Calculated properties

rutile SnO2 [P42/mnm], In on Sn's site next to N on O's site, charge +3, spin 1/2, about C1 symmetry, nucleus: Sn with 6 O at 2.01 to 2.16 Å, 3.18 Å from the atom with the most spin / HSE06 (remark: the isotropic part lacks core polarization) / A(¹¹⁹Sn) principal value (smallest in magnitude) 20.0 MHz / ¹¹⁹Sn HFC tensor principal value (second largest in magnitude) 22.7 MHz / largest-magnitude principal value of the ¹¹⁹Sn hyperfine tensor 25.2 MHz
Sr5Sn4O13 member of the Ruddlesden-Popper homologous series, unstressed / HSE06 on r²SCAN+rVV10 geometries (remark: not checked against measurements) / ΔE with respect to 4 SrSnO3 in the perovskite structure + 1 SrO in the rock-salt structure -163.1 meV per formula unit
Si0.5Ge0.5(100)-(2×1), with one H on each dimer atom, C atom (in C6H18N3Sn; bonded to 3 H and N; one of 6 alike) of the adsorbed product of the step Si-H* + Sn(NMe2)4 → Si-Sn(NMe2)3* + HNMe2, coverage 0.82 per nm² / HSE06 ΔSCF on r²SCAN+rVV10 geometries (remark: not checked against measurements; one random arrangement of the alloy; the product may have lower forms) / shift in C 1s binding energy from that of C bonded to 3 H and N in tetrakis(dimethylamido)tin(IV) vapour -1.17 eV
wurtzite ZnO [P63mc], Ir on Zn's site, charge +1, spin 1, about Cs symmetry, nucleus: O with 4 Zn at 1.96 to 1.97 Å, 5.11 Å from the atom with the most spin, mean of 2 alike / HSE06 / smallest-magnitude principal value of the ¹⁷O hyperfine tensor -2.13 MHz / ¹⁷O A-tensor eigenvalue of intermediate magnitude -2.17 MHz / ¹⁷O A-tensor eigenvalue of largest magnitude -3.50 MHz / core-polarisation term of the isotropic ¹⁷O HFCC 0.27 MHz
thermal ALD of CoSi2 on Co/Si-terminated CoSi2(110) from Co(EtCp)2, then Si2Cl6, then H2, doses: 10 Pa for 2 s then 100 Pa for 10 s then 100 Pa for 10 s, with 5 s purges / a mean-field microkinetic model on optB88-vdW//rev-vdW-DF2 (worse than guessing on published processes) (remark: this model missed its lab check; growth from the precursor alone may be false; the model has no sink for the precursor's carbon, so any that stays limits growth; no growth of CoSi2, with solid C favoured; that may be false, as this functional puts deposition too far uphill; the amount may depend on the film's assumed reach) / net per-cycle Co growth at 400 °C 0.035 atoms/nm² / net per-cycle Si growth at 400 °C 0.024 atoms/nm²
Pca2_1 Hf0.5Zr0.5O2(001) ferroelectric capacitor with RuAl(110) top and bottom electrodes in short circuit, thickness 8 cation planes, ordered alloy, CsCl-structured RuAl at the film's in-plane lattice, abrupt single-domain model, polarization from the cubic fluorite reference, 1/2 H per outermost cation added at the top interface, P pointing up, toward the top interface / spin-polarized r²SCAN+rVV10 on geometries relaxed without spin (remark: the same calculation in HSE06 missed its lab check) / n-type Schottky barrier with polarisation pointing away from the interface 1.64 eV / electron injection barrier at the electrode to which the polarization points 1.90 eV / hole Schottky barrier height with polarization pointing away from the interface 2.97 eV / hole barrier height for polarization directed toward the interface 2.71 eV
reactant complex of the gas-phase ligand exchange AlH(CH3)2 + Al(N(CH3)2)3 → AlH(N(CH3)2)(CH3) + Al(N(CH3)2)2(CH3), singlet spin state / r²SCAN-D4//ωB97X-D3(BJ) (remark: not checked against measurements) / 298 K enthalpy referenced to the isolated reactants -175.5 kJ/mol
clean GaAs(110) slab, N atom (bonded to 2 C and Ta, and to Ga of the surface) of intact adsorbed Ta(NMe2)5, areal coverage of 0.74 per square nanometer / HSE06 ΔSCF on r²SCAN+rVV10 geometries (remark: its lab check passed, but had no case like this) / N 1s binding energy (referenced to the vacuum level of the adsorbate-free surface, calibrated to one measured line) 403.19 eV
amorphous Ga2O3, O atom (bonded to 3 Ga; 2.85 Å from the defect) at an O vacancy (charge 0; the missing O was bonded to 3 Ga; nearest metals Ga at 1.6 Å, Ga at 1.8 Å, Ga at 2.1 Å, Ga at 3.1 Å and Ga at 3.3 Å) / r²SCAN (remark: such values missed their lab check; a learned potential made the glass) / oxygen-17 quadrupolar coupling C_Q 4.37 MHz / electric-field-gradient (EFG) asymmetry η 0.71
4H-SiC(000-1):H surface, reaction CH4(g) + H* → CH3* + H2(g) (exchange with a surface group; the two bonds swap partners) at a surface C atom, slab area 0.98 nm² per cell / rev-vdW-DF2//r²SCAN+rVV10 (remark: not checked against measurements) / adsorption energy E_ads of the reactant (negative = exothermic) -0.12 eV / energy of the separated products relative to the separated reactants 0.67 eV / reaction energy ΔE from non-interacting reactants to adsorbed products, desorption not included 0.62 eV / energy of desorption of the volatile reaction product 0.05 eV
bare (110)-oriented tungsten surface, C atom (bonded to 3 H and N; one of 8 alike) of intact adsorbed Ti(NMe2)4, areal coverage of 0.88 per square nanometer / r²SCAN ΔSCF on r²SCAN+rVV10 geometries (remark: its lab check passed, but had no case like this; at best metastable, as a reacted form is lower; the hole is probably overscreened in this small cell; a charge-transfer final state, so the main line may lie higher) / BE(C 1s) relative to the Fermi edge with single-line experimental calibration 286.17 eV
HCHO(ads) on N(CH3)2-precovered Mo(110) with a N(CH3)2 areal density of 4.5 × 10^14 cm⁻², cell cross-section 1.12 nm^2 / RPBE//rev-vdW-DF2 (remark: the same calculation in rev-vdW-DF2 missed its lab check on clean surfaces; the layer rearranges into a higher form than its reference, and a lower one may exist) / E_ads (negative if bound) -0.75 eV / shift in adsorption energy vs. the clean surface (positive if weaker) 0.82 eV
boron nitride [#216], Mn in an interstitial position (Mn_i) / DD-RSH-CAM (remark: a lower state may be missing; this method missed its lab check on levels) / E_ZPL (electron capture, initial charge +2) 4.99 eV / relaxation energy E_rel (electron capture, initial charge +2) 0.66 eV / average phonon energy for electron capture in charge state +2 133 meV / lower bound on the HR factor for electron capture at charge +2 5.0 / classical nonradiative multiphonon (NMP) barrier for electron capture in charge state +2 7.05 eV / PL peak position for radiative electron capture by the +2 charge state 4.32 eV
Al(CH3)F2 on Al/Ru-terminated RuAl(110) / rev-vdW-DF2 (remark: this method missed its lab check) / E_ads (negative if bound) -1.70 eV / formation energy relative to Al(s), CH4(g), HF(g) and H2(g) -3.75 eV
diamond (carbon), substitutional Tc dopant (Tc_C), net magnetization 1 μB (q = 0), 0 μB (q = -1) / r²SCAN (remark: this method missed its lab check) / charge-state transition level (0/1−) referenced to the VBM 2.44 eV / charge-state transition level (0/1−) under the CBM 1.92 eV
12-cation-layer unsupported (110) slab of anatase TiO2 (space group I41/amd), after adsorption of 3 H2O per 25 Å² on each of the two surfaces / r²SCAN+rVV10 (remark: not checked against measurements; some molecules are loosely bound and turn easily; sensitive to the arrangement of H) / layer-averaged bond length for cation layer 7 (layer 1 at the face with the higher vacuum level) 1.945 Å / layer-averaged bond length for cation layer 8 (layer 1 at the face with the higher vacuum level) 1.944 Å / layer-averaged bond length for cation layer 9 (layer 1 at the face with the higher vacuum level) 1.946 Å / layer-averaged bond length for cation layer 10 (layer 1 at the face with the higher vacuum level) 1.943 Å / layer-averaged bond length for cation layer 11 (layer 1 at the face with the higher vacuum level) 1.952 Å / layer-averaged bond length for cation layer 12 (layer 1 at the face with the higher vacuum level) 1.931 Å